Relaxed structures from a DFT study of atomic H adsorbed on Al/Ir-terminated IrAl(110) precovered with 15.6 Ir per nm²

They can include metastable forms and reference structures, such as a clean host or a free molecule. Learned potentials proposed many of the starting structures, and made any amorphous part.

A slab (Al32HIr48), relaxed in rev-vdW-DF2 with the first 32 atoms held:
81
Lattice="10.4141 0 0 -3.4714 9.8185 0 0 0 22.5" pbc="T T F"
Ir 0.868 1.227 6
Al 3.471 1.227 6
Ir 6.075 1.227 6
Al 8.678 1.227 6
Al 0 3.682 6
Ir 2.603 3.682 6
Al 5.207 3.682 6
Ir 7.81 3.682 6
Ir -0.868 6.136 6
Al 1.736 6.136 6
Ir 4.339 6.136 6
Al 6.943 6.136 6
Al -1.736 8.591 6
Ir 0.868 8.591 6
Al 3.471 8.591 6
Ir 6.075 8.591 6
Al 0 0 8.126
Ir 2.603 0 8.126
Al 5.207 0 8.126
Ir 7.81 0 8.126
Ir -0.868 2.455 8.126
Al 1.736 2.455 8.126
Ir 4.339 2.455 8.126
Al 6.943 2.455 8.126
Al -1.736 4.909 8.126
Ir 0.868 4.909 8.126
Al 3.471 4.909 8.126
Ir 6.075 4.909 8.126
Ir -2.603 7.364 8.126
Al 0 7.364 8.126
Ir 2.603 7.364 8.126
Al 5.207 7.364 8.126
Ir 0.863 1.234 10.216
Ir 6.067 1.234 10.22
Al 1.753 6.135 10.234
Al 6.96 6.134 10.24
Al -1.76 8.571 10.217
Ir 0.843 8.586 10.224
Al 3.448 8.565 10.203
Ir 6.049 8.587 10.23
Al 3.485 1.247 10.276
Al 8.691 1.245 10.275
Al 0.026 3.677 10.254
Ir 2.634 3.681 10.263
Al 5.23 3.67 10.27
Ir 7.839 3.682 10.268
Ir -0.856 6.133 10.254
Ir 4.354 6.13 10.251
Ir 0.919 4.918 12.296
Ir 6.12 4.915 12.306
Ir 2.57 7.364 12.307
Ir 7.774 7.362 12.324
Ir -1.002 9.817 12.253
Ir 4.185 9.804 12.251
Ir 4.455 2.449 12.421
Ir -0.73 2.461 12.387
Al 1.58 9.764 12.366
Al 6.795 9.768 12.371
Al 1.882 2.473 12.462
Al 7.087 2.472 12.462
Al -1.65 4.9 12.481
Al 3.555 4.897 12.464
Al -0.016 7.365 12.463
Al 5.194 7.359 12.47
Ir 0.978 0.988 14.311
Ir 6.188 0.965 14.304
Ir 8.794 0.853 14.499
Ir 1.36 8.348 14.496
Ir -1.235 8.389 14.51
Ir 3.981 8.39 14.5
Ir 6.57 8.356 14.509
Ir 3.589 0.805 14.61
Ir 6.515 3.647 14.596
Ir 1.297 3.655 14.594
Ir 0.005 5.932 14.572
Ir 2.647 5.906 14.565
Ir 5.219 5.932 14.595
Ir 7.852 5.914 14.583
Ir 9.084 3.575 14.691
Ir 3.89 3.624 14.76
H 3.674 2.125 15.736

A slab (Al32HIr48), relaxed in rev-vdW-DF2 with the first 32 atoms held:
81
Lattice="10.4141 0 0 -3.4714 9.8185 0 0 0 22.5" pbc="T T F"
Ir 0.868 1.227 6
Al 3.471 1.227 6
Ir 6.075 1.227 6
Al 8.678 1.227 6
Al 0 3.682 6
Ir 2.603 3.682 6
Al 5.207 3.682 6
Ir 7.81 3.682 6
Ir -0.868 6.136 6
Al 1.736 6.136 6
Ir 4.339 6.136 6
Al 6.943 6.136 6
Al -1.736 8.591 6
Ir 0.868 8.591 6
Al 3.471 8.591 6
Ir 6.075 8.591 6
Al 0 0 8.126
Ir 2.603 0 8.126
Al 5.207 0 8.126
Ir 7.81 0 8.126
Ir -0.868 2.455 8.126
Al 1.736 2.455 8.126
Ir 4.339 2.455 8.126
Al 6.943 2.455 8.126
Al -1.736 4.909 8.126
Ir 0.868 4.909 8.126
Al 3.471 4.909 8.126
Ir 6.075 4.909 8.126
Ir -2.603 7.364 8.126
Al 0 7.364 8.126
Ir 2.603 7.364 8.126
Al 5.207 7.364 8.126
Ir 0.864 1.23 10.211
Ir 6.074 1.241 10.218
Al 6.963 6.131 10.239
Al -1.759 8.563 10.2
Ir 0.843 8.588 10.232
Al 3.449 8.575 10.197
Ir 6.051 8.582 10.222
Al 3.482 1.248 10.281
Al 8.69 1.239 10.274
Al 0.027 3.67 10.266
Ir 2.633 3.684 10.272
Al 5.236 3.681 10.254
Ir 7.841 3.681 10.266
Ir -0.851 6.129 10.257
Al 1.755 6.137 10.257
Ir 4.353 6.136 10.255
Ir 0.91 4.907 12.319
Ir 6.127 4.919 12.305
Ir 2.587 7.415 12.326
Ir 7.777 7.367 12.315
Ir -1.041 9.799 12.251
Ir 4.19 9.79 12.256
Ir -0.75 2.429 12.378
Ir 4.485 2.473 12.388
Al 1.567 9.788 12.372
Al 6.769 9.764 12.366
Al 1.889 2.479 12.478
Al 7.107 2.468 12.475
Al -1.647 4.893 12.48
Al 3.558 4.915 12.471
Al -0.008 7.365 12.468
Al 5.197 7.362 12.466
Ir 0.956 0.992 14.295
Ir 6.177 1.001 14.313
Ir 3.573 0.868 14.488
Ir -1.241 8.408 14.507
Ir 1.343 8.372 14.502
Ir 3.963 8.393 14.511
Ir 6.55 8.362 14.492
Ir 6.489 3.649 14.607
Ir 1.275 3.66 14.617
Ir 2.617 5.911 14.56
Ir 5.189 5.936 14.576
Ir 7.824 5.916 14.568
Ir -0.016 5.958 14.586
Ir 8.775 0.87 14.678
Ir 3.855 3.582 14.683
Ir 9.068 3.603 14.685
H 8.963 0.914 16.255

A slab (Al32HIr48), relaxed in rev-vdW-DF2 with the first 32 atoms held:
81
Lattice="10.4141 0 0 -3.4714 9.8185 0 0 0 22.5" pbc="T T F"
Ir 0.868 1.227 6
Al 3.471 1.227 6
Ir 6.075 1.227 6
Al 8.678 1.227 6
Al 0 3.682 6
Ir 2.603 3.682 6
Al 5.207 3.682 6
Ir 7.81 3.682 6
Ir -0.868 6.136 6
Al 1.736 6.136 6
Ir 4.339 6.136 6
Al 6.943 6.136 6
Al -1.736 8.591 6
Ir 0.868 8.591 6
Al 3.471 8.591 6
Ir 6.075 8.591 6
Al 0 0 8.126
Ir 2.603 0 8.126
Al 5.207 0 8.126
Ir 7.81 0 8.126
Ir -0.868 2.455 8.126
Al 1.736 2.455 8.126
Ir 4.339 2.455 8.126
Al 6.943 2.455 8.126
Al -1.736 4.909 8.126
Ir 0.868 4.909 8.126
Al 3.471 4.909 8.126
Ir 6.075 4.909 8.126
Ir -2.603 7.364 8.126
Al 0 7.364 8.126
Ir 2.603 7.364 8.126
Al 5.207 7.364 8.126
Ir 0.865 1.24 10.218
Ir 6.07 1.229 10.21
Al 1.754 6.13 10.238
Al -1.759 8.575 10.197
Ir 0.842 8.581 10.221
Al 3.446 8.563 10.2
Ir 6.048 8.587 10.231
Al 3.481 1.239 10.274
Al 8.687 1.247 10.281
Al 0.028 3.681 10.253
Ir 2.633 3.681 10.266
Al 5.233 3.67 10.265
Ir 7.838 3.684 10.272
Ir -0.856 6.136 10.254
Ir 4.354 6.128 10.256
Al 6.961 6.136 10.256
Ir 0.917 4.918 12.303
Ir 6.114 4.906 12.318
Ir 2.566 7.366 12.313
Ir 7.791 7.414 12.326
Ir -1.02 9.789 12.256
Ir 4.161 9.798 12.251
Ir 4.454 2.427 12.377
Ir -0.726 2.471 12.388
Al 1.559 9.762 12.365
Al 6.771 9.786 12.372
Al 1.897 2.467 12.476
Al 7.093 2.478 12.479
Al -1.651 4.914 12.47
Al 3.558 4.892 12.479
Al -0.014 7.361 12.465
Al 5.195 7.364 12.467
Ir 0.963 0.998 14.313
Ir 6.155 0.99 14.295
Ir 8.773 0.865 14.488
Ir -1.252 8.392 14.511
Ir 1.335 8.359 14.489
Ir 3.958 8.406 14.506
Ir 6.542 8.368 14.501
Ir 1.27 3.646 14.606
Ir 6.471 3.658 14.616
Ir -0.029 5.934 14.572
Ir 2.606 5.911 14.565
Ir 7.814 5.907 14.559
Ir 5.18 5.956 14.583
Ir 3.562 0.867 14.678
Ir 3.85 3.599 14.683
Ir 9.05 3.577 14.681
H 3.742 0.914 16.256

A slab (Al32HIr48), relaxed in rev-vdW-DF2 with the first 32 atoms held:
81
Lattice="10.4141 0 0 -3.4714 9.8185 0 0 0 22.5" pbc="T T F"
Ir 0.868 1.227 6
Al 3.471 1.227 6
Ir 6.075 1.227 6
Al 8.678 1.227 6
Al 0 3.682 6
Ir 2.603 3.682 6
Al 5.207 3.682 6
Ir 7.81 3.682 6
Ir -0.868 6.136 6
Al 1.736 6.136 6
Ir 4.339 6.136 6
Al 6.943 6.136 6
Al -1.736 8.591 6
Ir 0.868 8.591 6
Al 3.471 8.591 6
Ir 6.075 8.591 6
Al 0 0 8.126
Ir 2.603 0 8.126
Al 5.207 0 8.126
Ir 7.81 0 8.126
Ir -0.868 2.455 8.126
Al 1.736 2.455 8.126
Ir 4.339 2.455 8.126
Al 6.943 2.455 8.126
Al -1.736 4.909 8.126
Ir 0.868 4.909 8.126
Al 3.471 4.909 8.126
Ir 6.075 4.909 8.126
Ir -2.603 7.364 8.126
Al 0 7.364 8.126
Ir 2.603 7.364 8.126
Al 5.207 7.364 8.126
Ir 0.861 1.234 10.222
Ir 6.068 1.231 10.209
Al 1.754 6.129 10.235
Al 6.961 6.136 10.244
Al -1.758 8.58 10.218
Ir 0.837 8.584 10.224
Al 3.447 8.562 10.198
Ir 6.048 8.585 10.229
Al 3.474 1.241 10.273
Al 8.686 1.243 10.275
Al 0.031 3.679 10.258
Ir 2.634 3.681 10.266
Al 5.236 3.674 10.267
Ir 7.842 3.683 10.269
Ir -0.856 6.136 10.256
Ir 4.355 6.128 10.254
Ir 4.169 9.798 12.247
Ir 2.454 0.009 12.285
Ir 0.918 4.924 12.306
Ir 6.129 4.925 12.315
Ir 2.564 7.364 12.307
Ir 7.778 7.394 12.326
Al 1.582 9.762 12.343
Ir 4.453 2.435 12.374
Ir -0.737 2.454 12.387
Al 6.78 9.77 12.371
Al 1.881 2.486 12.495
Al 7.081 2.474 12.465
Al -1.644 4.902 12.467
Al 3.564 4.896 12.474
Al -0.02 7.372 12.46
Al 5.189 7.363 12.47
Ir 6.146 0.971 14.3
Ir 0.921 1.019 14.354
Ir 8.764 0.851 14.49
Ir -1.259 8.349 14.513
Ir 1.334 8.361 14.487
Ir 3.954 8.39 14.503
Ir 6.539 8.355 14.507
Ir 3.579 0.841 14.607
Ir 6.473 3.624 14.61
Ir 1.27 3.674 14.629
Ir -0.034 5.943 14.57
Ir 2.616 5.916 14.563
Ir 5.184 5.932 14.585
Ir 7.815 5.881 14.555
Ir 3.851 3.592 14.682
Ir 9.061 3.568 14.685
H 2.277 1.146 15.653

A slab (Al32HIr48), relaxed in rev-vdW-DF2 with the first 32 atoms held:
81
Lattice="10.4141 0 0 -3.4714 9.8185 0 0 0 22.5" pbc="T T F"
Ir 0.868 1.227 6
Al 3.471 1.227 6
Ir 6.075 1.227 6
Al 8.678 1.227 6
Al 0 3.682 6
Ir 2.603 3.682 6
Al 5.207 3.682 6
Ir 7.81 3.682 6
Ir -0.868 6.136 6
Al 1.736 6.136 6
Ir 4.339 6.136 6
Al 6.943 6.136 6
Al -1.736 8.591 6
Ir 0.868 8.591 6
Al 3.471 8.591 6
Ir 6.075 8.591 6
Al 0 0 8.126
Ir 2.603 0 8.126
Al 5.207 0 8.126
Ir 7.81 0 8.126
Ir -0.868 2.455 8.126
Al 1.736 2.455 8.126
Ir 4.339 2.455 8.126
Al 6.943 2.455 8.126
Al -1.736 4.909 8.126
Ir 0.868 4.909 8.126
Al 3.471 4.909 8.126
Ir 6.075 4.909 8.126
Ir -2.603 7.364 8.126
Al 0 7.364 8.126
Ir 2.603 7.364 8.126
Al 5.207 7.364 8.126
Ir 0.861 1.235 10.223
Ir 6.068 1.235 10.216
Al 1.751 6.129 10.241
Al 6.961 6.137 10.232
Al -1.765 8.564 10.195
Ir 0.836 8.586 10.229
Al 3.441 8.566 10.197
Ir 6.042 8.589 10.228
Al 3.482 1.243 10.288
Al 8.694 1.248 10.29
Al 0.036 3.676 10.263
Ir 2.639 3.677 10.273
Al 5.241 3.679 10.252
Ir 7.849 3.683 10.267
Ir -0.854 6.129 10.255
Ir 4.351 6.133 10.25
Ir 0.933 4.917 12.318
Ir 6.133 4.929 12.294
Ir 2.563 7.369 12.31
Ir 7.773 7.367 12.306
Ir -1.045 9.78 12.251
Ir 4.162 9.789 12.252
Ir -0.706 2.48 12.425
Ir 4.5 2.475 12.397
Al 1.56 9.767 12.374
Al 6.765 9.767 12.37
Al 1.907 2.467 12.499
Al 7.117 2.464 12.452
Al -1.628 4.898 12.475
Al 3.573 4.898 12.467
Al -0.012 7.35 12.478
Al 5.191 7.357 12.467
Ir 0.985 0.929 14.315
Ir 6.186 0.966 14.311
Ir 3.585 0.848 14.476
Ir 8.791 0.835 14.487
Ir 2.613 5.888 14.545
Ir 7.815 5.888 14.543
Ir 1.359 8.341 14.51
Ir 6.563 8.334 14.506
Ir -1.225 8.376 14.505
Ir 3.975 8.376 14.501
Ir 6.473 3.615 14.565
Ir -0.029 5.914 14.602
Ir 5.181 5.916 14.58
Ir 1.311 3.625 14.666
Ir 3.854 3.56 14.698
Ir 9.009 3.555 14.755
H 0.017 3.071 15.724
